c-Si, Os interstitial defect, charge -1, spin 1/2, about D2d symmetry, nucleus: Si with 4 Si at 2.35 to 2.36 Å, 4.49 Å from the atom with the most spin, mean of 8 alike by HSE (remark: the isotropic part lacks core polarization) => ²⁹Si isotropic hyperfine coupling constant -21.4 MHz, anisotropic part b of the silicon-29 hyperfine interaction (where A∥ = a + 2b) -1.38 MHz
4H-SiC (space group P6₃mc, #186), O-for-C substitution, 4H polytype, charge +1, spin 1/2, on the hexagonal site of C, about Cs symmetry, nucleus: Si with 4 C at 1.87 to 1.89 Å, 2.89 Å from the atom with the most spin by PBEsol on HSE06 geometries (remark: the isotropic part lacks core polarization) => ²⁹Si isotropic hyperfine coupling constant -16.5 MHz, anisotropic part b of the silicon-29 hyperfine interaction (where A∥ = a + 2b) -1.44 MHz
alpha-quartz SiO₂, defect pair of a H interstitial defect and a P-for-Si substitution, charge -1, spin 1/2, about C1 symmetry, nucleus: Si with 4 O at 1.59 to 1.63 Å, 2.97 Å from the atom with the most spin by DD-PBE0 on HSE06 geometries (remark: this charge is never the stable one; the isotropic part lacks core polarization) => ²⁹Si isotropic hyperfine coupling constant -11.1 MHz, anisotropic part b of the silicon-29 hyperfine interaction (where A∥ = a + 2b) -1.49 MHz
β-Si₃N₄, defect pair of a C-for-N substitution and a B-for-Si substitution, charge -1, spin 1/2, on the N site with 3 Si at a mean 1.73 Å, about Cs symmetry, nucleus: Si with 3 N at 1.74 to 1.76 Å and 1 C at 1.82 Å, 1.82 Å from the atom with the most spin, mean of 2 alike by r2SCAN on HSE06 geometries (remark: the isotropic part lacks core polarization) => ²⁹Si isotropic hyperfine coupling constant 42.5 MHz, anisotropic part b of the silicon-29 hyperfine interaction (where A∥ = a + 2b) -2.11 MHz